Computed values

| formula | space group | case | functional | remark | result |
|---|---|---|---|---|---|
| tetragonal InNdOSe2 | P4/nmm, No. 129 | at 1.5 GPa | DFT (PBEsol) | - | density of states within about 0.2 eV of the Fermi level 1.284 states/eV per atom; spin polarisation near the Fermi level 91.44 %; largest spin moment on one atom 2.817 μB |
| orthorhombic Cd5LiPd2 | Cmmm, No. 65 | - | HSE06 hybrid DFT | doubtful: it relaxed to a cell whose proportions differ from the given one's by over 8% | density of states within about 0.2 eV of the Fermi level 0.257 states/eV per atom |
| Ca2RuN2 | I4/mmm | - | DFT-LDA | doubtful: it includes the strain energy of another functional's geometry | energy of formation -0.77 eV/atom |
| cubic CoSn2 | Fm-3m, No. 225 | -1% biaxial strain in the (001) plane | HSE06 hybrid DFT | without LO-TO splitting | top optical phonon 202 cm-1 |